DFT results

formula	symmetry	method	shear modulus μ [GPa]	E [GPa]
Sc5O7	C2/m	DFT-r2SCAN	94	242
Sc2CI2	R-3m	r2SCAN+D4	22	57
Ba4Ir3O10	P21/c	DFT-r2SCAN	42	112
Mg7Au2Sn	I4/mmm	DFT-r2SCAN	29	74